crystal  functional  distance to the nearest Ir atom at the step's foot [Å]  AIM atomic charge at the step's foot [e]  magnitude of the Hirshfeld spin moment at the step's foot [Bohr magnetons]
single Pt adatom at a close-packed step of Ir(100)  r2SCAN+rVV10  2.60  -0.17  0.00